First-principles data

crystal  case  method  remark  quadrupole coupling C_Q of ¹¹⁵In [MHz]
amorphous InGaZnO4 of low density (4.75 g/cm³)  In atom (bonded to 5 O at 2.04 to 2.38 Å), defect-free, quenched sample 2  r²SCAN with semicore states  such values missed their lab check, which had only other elements; a learned potential made the glass  -211